## a-InGaZnO4 (low density, 4.75 g/cc), O atom (bonded to 2 In and 2 Zn; 2.77 Å from the defect) at an O vacancy holding two H (charge 0; as two H on metals; the missing O was bonded to 2 In, 1 Ga and 1 Zn; nearest metals Zn at 2.0 Å, Ga at 2.4 Å, In at 2.5 Å, In at 2.5 Å and Ga at 3.3 Å)
LAK on r2SCAN geometries results
remark: such values missed their lab check; a learned potential made the glass
oxygen-17 quadrupolar coupling C_Q: -3.08 MHz